BaNi₁₂B₆ (space group R3̄m), r2SCAN-optimized geometry by LAK + Boltzmann transport with a constant relaxation time (remark: the same calculation in r2SCAN missed its lab check on Hall coefficients for a constant mean free path; a component's sign depends on the scattering that is assumed) → ordinary Hall coefficient R_0 at 295 K in a weak field parallel to a (negative for electron-like carriers) -1.85 ×10⁻¹⁰ m³/C, ordinary Hall resistivity per unit field ρ_H/B at 295 K for weak B along c (negative for electron-like conduction) -0.647 ×10⁻¹⁰ m³/C, directional mean of the ordinary Hall coefficient for ω_cτ ≪ 1 at 295 K (R_H < 0 for electrons) -1.45 ×10⁻¹⁰ m³/C
NaBa₂O (space group Cmme), r2SCAN-optimized geometry with lattice parameters a < c < b by r²SCAN + Boltzmann transport with a constant relaxation time (remark: this method missed its lab check on Hall coefficients for a constant mean free path; without dispersion, so weakly bound layers or chains may lie too far apart) → ordinary Hall coefficient R_0 at 295 K in a weak field parallel to a (negative for electron-like carriers) 5.35 ×10⁻¹⁰ m³/C, weak-field ordinary Hall coefficient at 295 K with the magnetic field along the b axis -6.95 ×10⁻¹⁰ m³/C, ordinary Hall resistivity per unit field ρ_H/B at 295 K for weak B along c (negative for electron-like conduction) -6.72 ×10⁻¹⁰ m³/C, directional mean of the ordinary Hall coefficient for ω_cτ ≪ 1 at 295 K (R_H < 0 for electrons) -2.78 ×10⁻¹⁰ m³/C
Pd₁₃Tl₉ (space group P3̄m1), r2SCAN-optimized geometry by PBEsol + Boltzmann transport with a constant mean free path (remark: the same calculation in r2SCAN missed its lab check; a component's sign depends on the scattering that is assumed) → ordinary Hall coefficient R_0 at 295 K in a weak field parallel to a (negative for electron-like carriers) -2.35 ×10⁻¹⁰ m³/C, ordinary Hall resistivity per unit field ρ_H/B at 295 K for weak B along c (negative for electron-like conduction) 1.92 ×10⁻¹⁰ m³/C, directional mean of the ordinary Hall coefficient for ω_cτ ≪ 1 at 295 K (R_H < 0 for electrons) -0.925 ×10⁻¹⁰ m³/C
AlB2-type YB2 (space group P6/mmm), r2SCAN structure by r²SCAN + SOC + Boltzmann transport with a constant relaxation time (remark: the same calculation in r2SCAN missed its lab check on Hall coefficients for a constant mean free path; the mean Hall coefficient's sign depends on the scattering that is assumed) → ordinary Hall coefficient R_0 at 295 K in a weak field parallel to a (negative for electron-like carriers) 1.56 ×10⁻¹⁰ m³/C, ordinary Hall resistivity per unit field ρ_H/B at 295 K for weak B along c (negative for electron-like conduction) -0.334 ×10⁻¹⁰ m³/C, directional mean of the ordinary Hall coefficient for ω_cτ ≪ 1 at 295 K (R_H < 0 for electrons) 0.932 ×10⁻¹⁰ m³/C
HfCo₂Si₂ (space group I4/mmm), r2SCAN-optimized geometry by LAK + Boltzmann transport with a constant mean free path (remark: the same calculation in r2SCAN missed its lab check; a component's sign depends on the scattering that is assumed) → ordinary Hall coefficient R_0 at 295 K in a weak field parallel to a (negative for electron-like carriers) 0.349 ×10⁻¹⁰ m³/C, ordinary Hall resistivity per unit field ρ_H/B at 295 K for weak B along c (negative for electron-like conduction) -0.071 ×10⁻¹⁰ m³/C, directional mean of the ordinary Hall coefficient for ω_cτ ≪ 1 at 295 K (R_H < 0 for electrons) 0.209 ×10⁻¹⁰ m³/C
YPt₂Si₂ (space group P4/nmm), r2SCAN-optimized geometry by r²SCAN + Boltzmann transport with a constant relaxation time (remark: this method missed its lab check on Hall coefficients for a constant mean free path) → ordinary Hall coefficient R_0 at 295 K in a weak field parallel to a (negative for electron-like carriers) 1.60 ×10⁻¹⁰ m³/C, ordinary Hall resistivity per unit field ρ_H/B at 295 K for weak B along c (negative for electron-like conduction) 0.104 ×10⁻¹⁰ m³/C, directional mean of the ordinary Hall coefficient for ω_cτ ≪ 1 at 295 K (R_H < 0 for electrons) 1.10 ×10⁻¹⁰ m³/C
Na₂CdSn (space group P6₃/mmc), r2SCAN-optimized geometry by r²SCAN + Boltzmann transport with a constant relaxation time (remark: this method missed its lab check on Hall coefficients for a constant mean free path; its Fermi surface is small, so slight doping could change this greatly; so anisotropic that a polycrystal's value can lie far from the mean) → ordinary Hall coefficient R_0 at 295 K in a weak field parallel to a (negative for electron-like carriers) -389 ×10⁻¹⁰ m³/C, ordinary Hall resistivity per unit field ρ_H/B at 295 K for weak B along c (negative for electron-like conduction) 645 ×10⁻¹⁰ m³/C, directional mean of the ordinary Hall coefficient for ω_cτ ≪ 1 at 295 K (R_H < 0 for electrons) -44.2 ×10⁻¹⁰ m³/C
BaIn (space group Cmcm), after r2SCAN structural relaxation, unit cell with c < a < b by PBEsol + Boltzmann transport with a constant relaxation time (remark: the same calculation in r2SCAN missed its lab check on Hall coefficients for a constant mean free path; the mean Hall coefficient's sign depends on the scattering that is assumed) → ordinary Hall coefficient R_0 at 295 K in a weak field parallel to a (negative for electron-like carriers) -17.3 ×10⁻¹⁰ m³/C, weak-field ordinary Hall coefficient at 295 K with the magnetic field along the b axis -3.64 ×10⁻¹⁰ m³/C, ordinary Hall resistivity per unit field ρ_H/B at 295 K for weak B along c (negative for electron-like conduction) -15.2 ×10⁻¹⁰ m³/C, directional mean of the ordinary Hall coefficient for ω_cτ ≪ 1 at 295 K (R_H < 0 for electrons) -12.1 ×10⁻¹⁰ m³/C